hybrid DFT (HSE06) predicts that InGaAl₂P₂Sb₂ [#3] (-1.2% isotropic strain within the (001) plane) has a longest distance from In to its first shell of neighbours of 2.730 Å and a strain normal to the (001) plane of 1.125 %.
DFT (r2SCAN) gives Cu₂In [#15] (+1.2% isotropic strain within the (010) plane) a longest distance from In to its first shell of neighbours of 2.942 Å and a strain normal to the (010) plane of -1.278 %.
DFT (r2SCAN) gives InGa₂BSb₄ [#6] (+3% isotropic strain within the (001) plane) a longest distance from In to its first shell of neighbours of 2.809 Å and a strain normal to the (001) plane of -1.431 %.
hybrid DFT (HSE06) gives In4AlPAs4 [Imm2] (at 4.5 GPa) a longest distance from In to its first shell of neighbours of 2.583 Å and a change in volume of -5.987 %.